(100)-oriented LaRhGe3 surface (I4mm), film thickness 4.5 Å by r2SCAN -> E_vac − EF 4.31 eV
TiN (P63/mmc), O substituting for N, 1 in 18 by LDA (remark: doubtful: it includes the strain energy of another functional's geometry) -> substitution energy -1.98 eV